compound	space group	case	functional	remark	calculated Eg (direct) [eV]
pyrochlore Yb2Ti2O7	-	(001) biaxial strain, ε = +4.5%	DFT (PBEsol)	4f levels left out	2.049
Ba2TiSnO6	Amm2, No. 38	+2.4% strain along the [001] axis, no transverse cell relaxation	HSEsol	-	4.020
In2AlAs2Sb	P3m1	at 3 GPa	B3LYP	-	0.620
Au4N3Cl3	C2	+3% uniaxial strain along [010]	revPBE	-	0.777
Ga6TeS2Se3	P321, No. 150	(0001) biaxial strain, ε = -2.4%	HSE06@PBE	-	2.263
ordered Ge0.25Si0.75O2	C2/m, No. 12	(010) biaxial strain, ε = +2%	HSE06@PBE	-	5.816
Mg2TiGeO6	R3	+1% uniaxial strain along [0001]	DFT-LDA	-	3.319
Ge2Sc2Te5	P-3m1	-1% biaxial strain in the (0001) plane	HSE06 hybrid DFT	-	1.064